DFT results

molybdenite (MoS2) in P6_3/mmc, no. 194, nitrogen–niobium complex (N(S)–Nb(Mo)), 2H phase, experimental lattice parameters, 0 charge state, Cs symmetry by r²SCAN → ⟨d(N–Mo)⟩ over 2 Mo neighbors of the defect N 1.988 Å, net integrated spin magnetization 0 μ_B